First-principles data

formula	system	functional	remark	stretched Cl-Si bond length in the TS geometry (bond breaking) [Å]	magnitude of the imaginary vibrational wavenumber at the saddle point, slab kept rigid [1/cm]	net charge on the adsorbate at the saddle point (Bader partitioning) [e]	ZPE difference between transition state and initial state [eV]
Si2Cl6* → SiCl2SiCl3* + Cl* on Co/Si-terminated CoSi2(110)	-	rev-vdW-DF2	DFT didn't follow the whole path	2.17	31	-0.30	-0.02
surface reaction SiCl4(ads) → SiCl3(ads) + Cl(ads) on Co/Si-terminated CoSi(100) initially covered with CH2CHCH2 at 3.4 per nm²	lateral cell area: 1.17 nm²	rev-vdW-DF2	the layer rearranges into a higher form than its reference, and a lower one may exist	2.57	56	-0.71	-0.05
the reaction SiClI3* → SiI3* + Cl* on Si-terminated Mo5Si3(110)	-	rev-vdW-DF2	-	2.65	124	-0.84	-0.03
SiCl4* dissociation into SiCl3* and Cl* on the Si-terminated (112) surface of tetragonal MoSi2 with 5.6 preadsorbed I atoms per nm²	lateral cell area: 1.24 nm²	rev-vdW-DF2	the barrier may be too high, as the path starts above the reactants' lowest state; the surface itself rearranges; the layer rearranges into a higher form than its reference, and a lower one may exist; the search may have missed a lower arrangement of the layer	2.35	64	-0.55	-0.03